First-principles data

| compound | symmetry | system | functional | result |
|---|---|---|---|---|
| ScIr2 | No. 194 | non-spin-polarized | r2SCAN | density 14.39 g/cm³; cohesive energy 6.94 eV/atom; states at Fermi level 0.337 per eV per atom |
| Cu2CdGeTeSe3 | No. 8 | - | r2SCAN | density 5.76 g/cm³; energy above competing phases 17 meV/atom; cohesive energy 3.18 eV/atom |